CaSi [Cmcm, #63], vacancy–nitrogen complex (V_Ca–N_i) / DFT (PBEsol) (remark: not checked against measurements) / relative formation energy of N (most stable site = 0) under extreme Ca-rich conditions, at which a native defect forms at no energy cost: 3.12 eV / relative formation energy of N (most stable site = 0) under extreme Si-rich conditions, at which a native defect forms at no energy cost: 0.57 eV / relative formation energy of N (most stable site = 0) at chemical potentials midway between the two limits: 1.85 eV
Ag [Fm-3m, #225], vacancy–nitrogen complex (V_Ag–N_i) / DFT (r2SCAN) (remark: not checked against measurements) / formation energy relative to the most stable N site: 0.73 eV
Al3Ni [Pnma, #62], vacancy–nitrogen complex (V_Al–N_i), Al vacancy at Wyckoff 4c / RPBE (remark: not checked against measurements; a lower pair with a displaced host atom isn't counted; a host atom left its site as it relaxed) / relative formation energy of N (most stable site = 0) under extreme Al-rich conditions, at which a native defect forms at no energy cost: 2.37 eV / relative formation energy of N (most stable site = 0) under extreme Ni-rich conditions, at which a native defect forms at no energy cost: 1.05 eV / relative formation energy of N (most stable site = 0) at chemical potentials midway between the two limits: 1.33 eV
NbSi2 [P6_222, #180], N substituting for Si in an off-center position / RPBE (remark: not checked against measurements) / relative formation energy of N (most stable site = 0) under extreme Nb-rich conditions, at which a native defect forms at no energy cost: 0.00 eV / relative formation energy of N (most stable site = 0) under extreme Si-rich conditions, at which a native defect forms at no energy cost: 2.78 eV / relative formation energy of N (most stable site = 0) at chemical potentials midway between the two limits: 0.96 eV